We ran DFT (PBE) on scandium orthotantalate (space group No. 115) and found that its cell volume per atom is 10.8 Å³/atom.

We ran DFT (PBEsol) on CaMgGe2Si2 (space group No. 160) and found that its cell volume per atom is 21.0 Å³/atom.